Simulation summary

tetragonal Ta2Co2In [P4/mbm] was studied in r2SCAN, where its interband ε2 (0.5 eV) equals 32, its interband ε2 (0.75 eV) equals 40, its interband ε2 (1 eV) equals 40, its interband ε2 (1.25 eV) equals 31, its interband ε2 (1.5 eV) equals 27 and its interband ε2 (2 eV) equals 29.
Within r2SCAN, trigonal YScCo2Ge2 [P-3m1] is found to have an interband ε2 (3 eV) of 10 and an interband ε2 (5 eV) of 9.6.
orthorhombic Pt2TiAl [Pmmn] was studied in r2SCAN, where its interband ε2 (0.5 eV) equals 37, its interband ε2 (0.75 eV) equals 40, its interband ε2 (1 eV) equals 29, its interband ε2 (1.25 eV) equals 27, its interband ε2 (1.5 eV) equals 28 and its interband ε2 (2 eV) equals 20.
monoclinic AgCuSb2Se4 [C2] was studied in r2SCAN+rVV10, where its interband ε2 (0.5 eV) equals 0.92, its interband ε2 (0.75 eV) equals 2.3, its interband ε2 (1 eV) equals 4.6, its interband ε2 (1.25 eV) equals 5.6, its interband ε2 (1.5 eV) equals 11 and its interband ε2 (2 eV) equals 17.